Simulation summary

Pt incorporated on the Fe sublattice (Pt_Fe) (site 2 of 4) in Fe₈GaSc₃ [R3m, no. 160] (x_Pt = 12.5%) was studied in hybrid DFT (HSE06), where its electronic DOS in a window of about ±0.4 eV centered on the Fermi energy equals 0.402 states/eV per atom, its spin polarization P close to the Fermi level equals -24.98 %, its net μ_spin per cell equals 17.55 μ_B and its largest on-site spin moment equals 3.100 μ_B.

Within hybrid DFT (HSE06), Ga incorporated on the Si sublattice (Ga_Si) in BaSiZn [P6₃/mmc, no. 194] (x_Ga = 25%) is found to have an electronic DOS in a window of about ±0.4 eV centered on the Fermi energy of 0.313 states/eV per atom.

As₃Cu₄GeSr₂ [C222, no. 21] was studied in DFT (PBEsol) (remark: doubtful: it relaxed to a cell whose proportions differ from the given one's by over 8%), where its electronic DOS in a window of about ±0.4 eV centered on the Fermi energy equals 0.309 states/eV per atom.

Within r²SCAN+SOC, Ta incorporated on the Zr sublattice (Ta_Zr) in SnTiZr₂ [P4/mmm, no. 123] (1 in every 16 substituted) is found to have an electronic DOS in a window of about ±0.4 eV centered on the Fermi energy of 1.160 states/eV per atom.

Within DFT (PBEsol), Li4Cd4TiAg [P4/m] is found to have an electronic DOS in a window of about ±0.4 eV centered on the Fermi energy of 0.567 states/eV per atom.

A neutral Mg vacancy (12-fold site) in CaMg6Zn6 [P6/mmm] (39-atom cell) was studied in DFT (PBEsol), where its electronic DOS in a window of about ±0.4 eV centered on the Fermi energy equals 0.355 states/eV per atom.

Within optB88-vdW, Sc3Zn4Si2 [P31m] is found to have an electronic DOS in a window of about ±0.4 eV centered on the Fermi energy of 0.388 states/eV per atom.

Within optB86b-vdW, Cd incorporated on the Ga sublattice (Cd_Ga) (site 1 of 2) in Al₂AsGaN₂ [P1, no. 1] (1 in every 8 substituted) is found to have an electronic DOS in a window of about ±0.4 eV centered on the Fermi energy of 0.064 states/eV per atom.